Computed values

Task: estimate the LDA result for Y4Zn3Ga [R-3m] (+2.4% uniaxial strain along [1-100]).
Answer: average DOS within approximately ±0.2 eV of the Fermi level 0.966 states/eV per atom

Task: estimate the r2SCAN+rVV10+SOC result for tetragonal molybdenum monoboride (+3% [001] uniaxial strain, lateral dimensions fixed).
Answer: average DOS within approximately ±0.2 eV of the Fermi level 0.335 states/eV per atom

Task: estimate the BLYP result for AlB2N2As [P3m1].
Answer: average DOS within approximately ±0.2 eV of the Fermi level 0.019 states/eV per atom

Task: estimate the LDA result for Zr4AsSe5 [C2/m] (+2.4% biaxial strain in the (001) plane).
Answer: average DOS within approximately ±0.2 eV of the Fermi level 0.443 states/eV per atom